compound & symmetry & case & method & remark & result \\
\hline
a-In-Zn-O (cation ratio In:Zn = 1:3) & - & O atom (bonded to 4 Zn; 3.51 Å from the defect) at an O vacancy (charge 0; the missing O was bonded to 1 In and 3 Zn; nearest metals Zn at 1.6 Å, Zn at 1.8 Å, In at 1.9 Å, Zn at 3.1 Å and Zn at 3.2 Å) & r2SCAN meta-GGA & not checked against measurements; a learned potential made the glass; it may ionize in a larger cell; with the core hole its sign may differ & O 1s BE shift (initial state only) vs. mean O BE of the defect-free film -0.10 eV; initial-state O 1s core-level binding energy shift relative to the same atom in the defect-free structure -0.04 eV \\
α-Al2O3 & R-3c, rhombohedral & Si_Al, q = -1, point group C3 & HSE06 at r2SCAN's lattice & - & interatomic distance d_Si–O from the defect Si, averaged over 3 adjacent O atoms 1.712 Å \\
gaseous YFCl2 & - & name: dichlorofluoroyttrium & B2GP-PLYP-D3(BJ)//ωB97X-D3(BJ) & not checked against measurements & vertical ionisation energy (VIE) 11.44 eV; adiabatic ionization energy (AIE) 10.53 eV; vertical EA 1.22 eV; EA_ad 1.36 eV; anion vertical detachment energy 1.56 eV \\
Pt & Fm-3m & adsorbed atomic H on the (111) surface, unreconstructed, with the B step (close-packed, with a triangular microfacet), on the vicinal (332) surface with terraces 12.8 Å wide, one H per 8.3 Å of step, with H at the step, in an fcc hollow, bonded to 2 Pt of the step's edge and 1 Pt of the terrace & DFT (PBEsol) & converged only to about 0.04 eV & WF shift vs. the pristine surface -0.01 eV \\